First-principles data

Cs4(OCN)Cl3 (#107) by diffusion Monte Carlo on cohesion (with LDA's fixed nodes) => atomisation energy per atom calculated with diffusion QMC 4.00 eV/atom
B6Sb (#166) by diffusion Monte Carlo on cohesion (with LDA's fixed nodes) => atomisation energy per atom calculated with diffusion QMC 5.55 eV/atom
Be3Al2C3 (R-3m) by diffusion Monte Carlo on cohesion (with LDA's fixed nodes) => atomisation energy per atom calculated with diffusion QMC 5.22 eV/atom
normal spinel MgAl2O4 by diffusion Monte Carlo on cohesion (with LDA's fixed nodes) => atomisation energy per atom calculated with diffusion QMC 6.09 eV/atom [expt.: cohesive energy 6.101 eV per atom]
SrSb2B2O7 (R32) by diffusion Monte Carlo on cohesion (with LDA's fixed nodes) => atomisation energy per atom calculated with diffusion QMC 5.46 eV/atom
Na2BaMgI6 (#4) by diffusion Monte Carlo on cohesion (with LDA's fixed nodes) => atomisation energy per atom calculated with diffusion QMC 2.95 eV/atom
AlPSe4 (#82) by diffusion Monte Carlo on cohesion (with LDA's fixed nodes) => atomisation energy per atom calculated with diffusion QMC 3.37 eV/atom
Be15SiB2C6 (P-4m2) by diffusion Monte Carlo on cohesion (with LDA's fixed nodes) => atomisation energy per atom calculated with diffusion QMC 4.87 eV/atom
LiAlB4C4 (#186) by diffusion Monte Carlo on cohesion (with LDA's fixed nodes) => atomisation energy per atom calculated with diffusion QMC 6.14 eV/atom
CaCl2F12 (P-3) by diffusion Monte Carlo on cohesion (with LDA's fixed nodes) => atomisation energy per atom calculated with diffusion QMC 2.00 eV/atom
Li3As (P63/mmc) by diffusion Monte Carlo on cohesion (with LDA's fixed nodes) => atomisation energy per atom calculated with diffusion QMC 2.75 eV/atom
Mg2SeBr2 (R-3m) by diffusion Monte Carlo on cohesion (with LDA's fixed nodes) => atomisation energy per atom calculated with diffusion QMC 3.37 eV/atom
zircon-type ScAsO4 (I41/amd) by diffusion Monte Carlo on cohesion (with LDA's fixed nodes) => atomisation energy per atom calculated with diffusion QMC 5.58 eV/atom
Rb4K2Zr2Se2BrClF8 (#99) by diffusion Monte Carlo on cohesion (with LDA's fixed nodes) => atomisation energy per atom calculated with diffusion QMC 4.52 eV/atom
Sb2TeS2O14 (#12) by diffusion Monte Carlo on cohesion (with LDA's fixed nodes) => atomisation energy per atom calculated with diffusion QMC 3.96 eV/atom
Ruddlesden-Popper Ba2ZrO4 (I4/mmm) by diffusion Monte Carlo on cohesion (with LDA's fixed nodes) => atomisation energy per atom calculated with diffusion QMC 6.42 eV/atom